DFT results

- Co3CuDy3 (Cmcm, No. 63): r2SCAN meta-GGA (remark: 4f moments left out) site magnetic moment (max.) 1.43 Bohr magnetons, μ0M 0.00 T, unsigned degree of spin polarisation at EF 0.00 %, energy advantage of parallel spin alignment over the best alternative arrangement -46 meV per magnetic atom
- Be2SeS (P-4m2): diffusion Monte Carlo on cohesion (with LDA's fixed nodes, against r2SCAN) ΔE_coh (DMC − DFT) -0.16 eV/atom
- AlRh2Ti3 (Fd-3m, No. 227): r2SCAN meta-GGA enthalpy of formation -0.73 eV/atom
- As6Mg4Rh7 (Im-3m, No. 229), (1 1 0) slab: r2SCAN meta-GGA surface formation energy 1.28 J m-2
- S2SeY2 (Pnma, No. 62), (1 0 1) slab: r2SCAN+rVV10 surface formation energy 0.82 J m-2
- Cu2Sn2Sr (C2/m, No. 12): r2SCAN meta-GGA computed band gap 0.00 eV
- O9Ru2Sr4 (P321, No. 150): r2SCAN meta-GGA site magnetic moment (max.) 1.42 Bohr magnetons, μ0M 0.00 T, energy advantage of parallel spin alignment over the best alternative arrangement -32 meV per magnetic atom
- Cu2ZnGeTe4 (I-42m): r2SCAN+rVV10 total magnetic moment per atom 0.00 μ_B/atom
- Ag2S3Si (Cmc21, No. 36), gap: HSE06, wavelength: 589, thickness: 500: r2SCAN with independent particles and HSE06's gap, at long wavelengths static refractive index in the independent-particle approximation 2.44, IPA birefringence Δn(0) in the static limit 0.030
- BaF12P2 (P-4m2, No. 115): the RPA on formation and cohesion (on r2SCAN's orbitals) E_coh (RPA) 4.14 eV/atom, formation energy in the random phase approximation -2.99 eV/atom
- CN6O (Pnma, No. 62): r2SCAN+rVV10 enthalpy of formation 0.31 eV/atom
- As2Co7O12 (Imma, No. 74): r2SCAN+U G 63 GPa, E 167 GPa
- Ag3S4Sb (I-42m, No. 121), (1 1 2) slab: r2SCAN meta-GGA surface formation energy 0.33 J m-2
- P4Se5 (Pna21, No. 33): r2SCAN+D4 computed band gap 1.96 eV
- GaNOZn (Pmc21, No. 26): r2SCAN meta-GGA volume per atom 11.7 Å^3/atom
- Cl5K (Cm, No. 8): rev-vdW-DF2 volume per atom 29.8 Å^3/atom